crystal	case	functional	result
Os + Au system (two neutral atoms in free space)	lowest-energy electronic solution found	scalar-relativistic r²SCAN	energy gap between the two lowest electronic configurations found at 1.8 Å 0.37 eV; energy gap between the two lowest electronic configurations found at 2.2 Å 0.16 eV; energy gap between the two lowest electronic configurations found at 2.4 Å 0.20 eV
B + Sr system (two neutral atoms in free space)	lowest-energy electronic solution found	scalar-relativistic r²SCAN	energy gap between the two lowest electronic configurations found at 0.7 Å 0.35 eV; energy gap between the two lowest electronic configurations found at 1.1 Å 0.93 eV; energy gap between the two lowest electronic configurations found at 1.2 Å 0.89 eV; energy gap between the two lowest electronic configurations found at 1.5 Å 0.80 eV; energy gap between the two lowest electronic configurations found at 1.6 Å 0.47 eV; energy gap between the two lowest electronic configurations found at 1.8 Å 0.17 eV
P + Ba system (two neutral atoms in free space)	lowest-energy electronic solution found	scalar-relativistic r²SCAN	energy gap between the two lowest electronic configurations found at 0.7 Å 0.52 eV; energy gap between the two lowest electronic configurations found at 0.8 Å 0.56 eV; energy gap between the two lowest electronic configurations found at 0.9 Å 0.62 eV; energy gap between the two lowest electronic configurations found at 1 Å 0.01 eV; energy gap between the two lowest electronic configurations found at 1.2 Å 0.73 eV; energy gap between the two lowest electronic configurations found at 1.3 Å 0.03 eV
Tc + I system (two neutral atoms in free space)	lowest-energy electronic solution found	scalar-relativistic r²SCAN	energy gap between the two lowest electronic configurations found at 1.2 Å 0.84 eV; energy gap between the two lowest electronic configurations found at 1.3 Å 0.17 eV; energy gap between the two lowest electronic configurations found at 1.4 Å 0.43 eV; energy gap between the two lowest electronic configurations found at 1.5 Å 0.03 eV; energy gap between the two lowest electronic configurations found at 1.6 Å 0.01 eV; energy gap between the two lowest electronic configurations found at 1.8 Å 0.42 eV
Na + Hg system (two neutral atoms in free space)	lowest-energy electronic solution found	scalar-relativistic r²SCAN	energy gap between the two lowest electronic configurations found at 0.9 Å 0.64 eV; energy gap between the two lowest electronic configurations found at 1 Å 0.68 eV; energy gap between the two lowest electronic configurations found at 1.1 Å 0.08 eV; energy gap between the two lowest electronic configurations found at 1.2 Å 0.22 eV; energy gap between the two lowest electronic configurations found at 1.3 Å 0.04 eV; energy gap between the two lowest electronic configurations found at 1.4 Å 0.07 eV
Na + Os system (two neutral atoms in free space)	lowest-energy electronic solution found	scalar-relativistic r²SCAN	energy gap between the two lowest electronic configurations found at 0.35 Å 0.92 eV; energy gap between the two lowest electronic configurations found at 0.4 Å 0.44 eV; energy gap between the two lowest electronic configurations found at 0.45 Å 0.19 eV; energy gap between the two lowest electronic configurations found at 0.5 Å 0.57 eV; energy gap between the two lowest electronic configurations found at 0.6 Å 0.19 eV; energy gap between the two lowest electronic configurations found at 0.7 Å 0.35 eV
an isolated pair of neutral Na and Zr atoms	lowest electronic state found	scalar-relativistic r²SCAN	energy gap between the two lowest electronic configurations found at 1.2 Å 0.58 eV; energy gap between the two lowest electronic configurations found at 1.3 Å 0.19 eV; energy gap between the two lowest electronic configurations found at 1.4 Å 0.27 eV; energy gap between the two lowest electronic configurations found at 1.5 Å 0.54 eV; energy gap between the two lowest electronic configurations found at 1.6 Å 0.56 eV; energy gap between the two lowest electronic configurations found at 1.8 Å 0.60 eV
Mg + Mo system (two neutral atoms in free space)	lowest-energy electronic solution found	scalar-relativistic r²SCAN	energy gap between the two lowest electronic configurations found at 2 Å 0.03 eV; energy gap between the two lowest electronic configurations found at 2.2 Å 0.47 eV; energy gap between the two lowest electronic configurations found at 2.4 Å 0.87 eV
Cd + Ba system (two neutral atoms in free space)	lowest-energy electronic solution found	scalar-relativistic r²SCAN	energy gap between the two lowest electronic configurations found at 0.9 Å 0.20 eV; energy gap between the two lowest electronic configurations found at 1 Å 0.78 eV; energy gap between the two lowest electronic configurations found at 1.1 Å 0.98 eV; energy gap between the two lowest electronic configurations found at 1.4 Å 1 eV; energy gap between the two lowest electronic configurations found at 1.5 Å 0.97 eV; energy gap between the two lowest electronic configurations found at 1.6 Å 0.93 eV
Cl + Br system (two neutral atoms in free space)	lowest-energy electronic solution found	scalar-relativistic r²SCAN	energy gap between the two lowest electronic configurations found at 0.8 Å 0.21 eV
Se + Hg system (two neutral atoms in free space)	lowest-energy electronic solution found	scalar-relativistic r²SCAN	energy gap between the two lowest electronic configurations found at 0.35 Å 0.30 eV; energy gap between the two lowest electronic configurations found at 0.4 Å 0.41 eV; energy gap between the two lowest electronic configurations found at 0.45 Å 0.42 eV; energy gap between the two lowest electronic configurations found at 0.5 Å 0.52 eV; energy gap between the two lowest electronic configurations found at 0.6 Å 0.79 eV; energy gap between the two lowest electronic configurations found at 0.7 Å 0.18 eV
V + Tl system (two neutral atoms in free space)	lowest-energy electronic solution found	scalar-relativistic r²SCAN	energy gap between the two lowest electronic configurations found at 1.1 Å 0.04 eV; energy gap between the two lowest electronic configurations found at 1.2 Å 0.30 eV; energy gap between the two lowest electronic configurations found at 1.3 Å 0.21 eV; energy gap between the two lowest electronic configurations found at 1.5 Å 0.17 eV; energy gap between the two lowest electronic configurations found at 1.6 Å 0.13 eV; energy gap between the two lowest electronic configurations found at 1.8 Å 0.45 eV
Ne + W system (two neutral atoms in free space)	lowest-energy electronic solution found	scalar-relativistic r²SCAN	energy gap between the two lowest electronic configurations found at 0.7 Å 0.60 eV; energy gap between the two lowest electronic configurations found at 1.2 Å 0.11 eV; energy gap between the two lowest electronic configurations found at 1.3 Å 0.38 eV; energy gap between the two lowest electronic configurations found at 1.8 Å 0.36 eV; energy gap between the two lowest electronic configurations found at 2 Å 0.23 eV; energy gap between the two lowest electronic configurations found at 2.2 Å 0.57 eV
Al + Y system (two neutral atoms in free space)	lowest-energy electronic solution found	scalar-relativistic r²SCAN	energy gap between the two lowest electronic configurations found at 0.5 Å 0.67 eV; energy gap between the two lowest electronic configurations found at 0.6 Å 0.95 eV; energy gap between the two lowest electronic configurations found at 0.7 Å 0.99 eV; energy gap between the two lowest electronic configurations found at 0.8 Å 0.26 eV; energy gap between the two lowest electronic configurations found at 0.9 Å 0.75 eV; energy gap between the two lowest electronic configurations found at 1.1 Å 0.48 eV
Cr + Tc system (two neutral atoms in free space)	lowest-energy electronic solution found	scalar-relativistic r²SCAN	energy gap between the two lowest electronic configurations found at 1.8 Å 0.56 eV
an isolated pair of neutral F and Kr atoms	lowest electronic state found	scalar-relativistic r²SCAN	energy gap between the two lowest electronic configurations found at 0.25 Å 0.74 eV; energy gap between the two lowest electronic configurations found at 2.4 Å 0.78 eV
Hg + Pb system (two neutral atoms in free space)	lowest-energy electronic solution found	scalar-relativistic r²SCAN	energy gap between the two lowest electronic configurations found at 0.6 Å 0.53 eV; energy gap between the two lowest electronic configurations found at 1.2 Å 0.66 eV; energy gap between the two lowest electronic configurations found at 1.3 Å 0.47 eV; energy gap between the two lowest electronic configurations found at 1.4 Å 0.77 eV; energy gap between the two lowest electronic configurations found at 1.8 Å 0.95 eV; energy gap between the two lowest electronic configurations found at 2 Å 0.93 eV
Ti + Br system (two neutral atoms in free space)	lowest-energy electronic solution found	scalar-relativistic r²SCAN	energy gap between the two lowest electronic configurations found at 2 Å 0.01 eV; energy gap between the two lowest electronic configurations found at 2.2 Å 0.01 eV
an isolated pair of neutral He and Bi atoms	lowest electronic state found	scalar-relativistic r²SCAN	energy gap between the two lowest electronic configurations found at 2.2 Å 0.82 eV
Na + Cr system (two neutral atoms in free space)	lowest-energy electronic solution found	scalar-relativistic r²SCAN	energy gap between the two lowest electronic configurations found at 0.7 Å 0.25 eV; energy gap between the two lowest electronic configurations found at 0.8 Å 0.27 eV; energy gap between the two lowest electronic configurations found at 0.9 Å 0.65 eV; energy gap between the two lowest electronic configurations found at 1 Å 0.95 eV; energy gap between the two lowest electronic configurations found at 1.1 Å 0.51 eV; energy gap between the two lowest electronic configurations found at 1.2 Å 0.20 eV
Na + Ta system (two neutral atoms in free space)	lowest-energy electronic solution found	scalar-relativistic r²SCAN	energy gap between the two lowest electronic configurations found at 0.7 Å 0.82 eV; energy gap between the two lowest electronic configurations found at 1 Å 0.87 eV; energy gap between the two lowest electronic configurations found at 1.1 Å 0.08 eV; energy gap between the two lowest electronic configurations found at 1.2 Å 0.70 eV; energy gap between the two lowest electronic configurations found at 1.6 Å 0.88 eV; energy gap between the two lowest electronic configurations found at 1.8 Å 0.45 eV
Na + P system (two neutral atoms in free space)	lowest-energy electronic solution found	scalar-relativistic r²SCAN	energy gap between the two lowest electronic configurations found at 2.4 Å 0.51 eV
As + In system (two neutral atoms in free space)	lowest-energy electronic solution found	scalar-relativistic r²SCAN	energy gap between the two lowest electronic configurations found at 2 Å 0.01 eV; energy gap between the two lowest electronic configurations found at 2.2 Å 0.58 eV; energy gap between the two lowest electronic configurations found at 2.4 Å 0.26 eV
Cl + Os system (two neutral atoms in free space)	lowest-energy electronic solution found	scalar-relativistic r²SCAN	energy gap between the two lowest electronic configurations found at 0.35 Å 0.45 eV; energy gap between the two lowest electronic configurations found at 0.6 Å 0.01 eV; energy gap between the two lowest electronic configurations found at 0.7 Å 0.10 eV; energy gap between the two lowest electronic configurations found at 0.9 Å 0.22 eV; energy gap between the two lowest electronic configurations found at 1.1 Å 0.26 eV; energy gap between the two lowest electronic configurations found at 1.3 Å 0.70 eV
an isolated pair of neutral Li and Cu atoms	lowest electronic state found	scalar-relativistic r²SCAN	energy gap between the two lowest electronic configurations found at 0.7 Å 0.27 eV; energy gap between the two lowest electronic configurations found at 0.8 Å 0.58 eV; energy gap between the two lowest electronic configurations found at 0.9 Å 0.96 eV
an isolated pair of neutral Nb and Ru atoms	lowest electronic state found	scalar-relativistic r²SCAN	energy gap between the two lowest electronic configurations found at 0.7 Å 0.43 eV; energy gap between the two lowest electronic configurations found at 0.8 Å 0.38 eV; energy gap between the two lowest electronic configurations found at 0.9 Å 0.30 eV; energy gap between the two lowest electronic configurations found at 1 Å 0.24 eV; energy gap between the two lowest electronic configurations found at 1.1 Å 0.16 eV; energy gap between the two lowest electronic configurations found at 1.2 Å 0.05 eV
Cu + Lu system (two neutral atoms in free space)	lowest-energy electronic solution found	scalar-relativistic r²SCAN	energy gap between the two lowest electronic configurations found at 0.35 Å 0.46 eV; energy gap between the two lowest electronic configurations found at 0.4 Å 0.80 eV; energy gap between the two lowest electronic configurations found at 0.45 Å 0.85 eV; energy gap between the two lowest electronic configurations found at 0.6 Å 0.14 eV; energy gap between the two lowest electronic configurations found at 0.8 Å 0.43 eV; energy gap between the two lowest electronic configurations found at 0.9 Å 0.90 eV
Ba + W system (two neutral atoms in free space)	lowest-energy electronic solution found	scalar-relativistic r²SCAN	energy gap between the two lowest electronic configurations found at 2.6 Å 0.22 eV
Li + Mg system (two neutral atoms in free space)	lowest-energy electronic solution found	scalar-relativistic r²SCAN	energy gap between the two lowest electronic configurations found at 0.07 Å 0.45 eV; energy gap between the two lowest electronic configurations found at 0.1 Å 0.20 eV; energy gap between the two lowest electronic configurations found at 0.125 Å 0.31 eV; energy gap between the two lowest electronic configurations found at 0.15 Å 0.48 eV; energy gap between the two lowest electronic configurations found at 0.2 Å 0.77 eV; energy gap between the two lowest electronic configurations found at 0.25 Å 0.93 eV
Ni + Hf system (two neutral atoms in free space)	lowest-energy electronic solution found	scalar-relativistic r²SCAN	energy gap between the two lowest electronic configurations found at 1.3 Å 0.15 eV; energy gap between the two lowest electronic configurations found at 1.4 Å 0.02 eV; energy gap between the two lowest electronic configurations found at 1.5 Å 0.12 eV; energy gap between the two lowest electronic configurations found at 1.6 Å 0.15 eV; energy gap between the two lowest electronic configurations found at 1.8 Å 0.05 eV; energy gap between the two lowest electronic configurations found at 2 Å 0.02 eV
Co + Hg system (two neutral atoms in free space)	lowest-energy electronic solution found	scalar-relativistic r²SCAN	energy gap between the two lowest electronic configurations found at 1.4 Å 0.22 eV; energy gap between the two lowest electronic configurations found at 1.6 Å 0.17 eV; energy gap between the two lowest electronic configurations found at 1.8 Å 0.11 eV; energy gap between the two lowest electronic configurations found at 2 Å 0.13 eV; energy gap between the two lowest electronic configurations found at 2.2 Å 0.10 eV
an isolated pair of neutral Se and Ag atoms	lowest electronic state found	scalar-relativistic r²SCAN	energy gap between the two lowest electronic configurations found at 1.4 Å 0.80 eV; energy gap between the two lowest electronic configurations found at 1.5 Å 0.95 eV